formula  system  functional  remark  apparent activation energy relative to the separated neutral site and gas-phase HF [eV]
a regular Hf-O bond near the interface of amorphous HfO2 on monolayer MoS2  2.1 Å into the amorphous HfO2 from interface 1, total charge 0, reaction: Hf-O + HF → Hf-F + H-O  r2SCAN+rVV10  one path at one site in one model; a doubtful saddle; no saddle lies above both ends; not checked against measurements  0.12